Computed values

OFR2 run on In₂Bi₂SSeTe₄ in Cm, No. 8 (remark: doubtful: it includes the strain energy of another functional's geometry) finished: energy of mixing from In4SSeTe4 and Bi4SSeTe4 in the Cm structure = 12.42 meV/atom